DFT results

Compound, Space group, System, Method, Mean density of states in a window of roughly ±0.4 eV centred on E_F [states/eV per atom]
ordered In₁.₅Ga₀.₅NAs, Cmm2, "neutral V_N, 32-atom cell", r²SCAN, 0.140